First-principles data

SCAN predicts that tetragonal tantalum titanium vanadium carbide Ta3TiVC5 (I4mm) (+2.25% uniaxial strain along [001]) has a density of states within about 0.2 eV of the Fermi level of 0.407 states/eV per atom.
r2SCAN gives orthorhombic FeSbCl (Pmn2_1) (on the lattice of FeBiCl) a density of states within about 0.2 eV of the Fermi level of 0.500 states/eV per atom, a spin polarisation near the Fermi level of 14.50 % and a largest spin moment on one atom of 3.038 μB.
r2SCAN gives orthorhombic niobium manganese boride NbMnB2 (Amm2) a density of states within about 0.2 eV of the Fermi level of 0.290 states/eV per atom, a mean Fermi velocity of 3.918 10⁵ m/s, a spin polarisation near the Fermi level of 20.27 % and a largest spin moment on one atom of 2.451 μB.
PBEsol predicts that monoclinic intermetallic Nb2TiRe (P2/m) (+2.4% biaxial strain in the (001) plane) has a density of states within about 0.2 eV of the Fermi level of 0.998 states/eV per atom, an energy relative to the unstrained cell of 17.81 meV/atom and a mean in-plane stress, positive in tension of 7.165 GPa.